Computed values

| Compound | Method | ΔHf [eV/atom] | lab value |
|---|---|---|---|
| 2H-SnS2 | r2SCAN+D4 | -0.51 | formation enthalpy = -0.5307 eV/atom (hexagonal, 298.15 K) |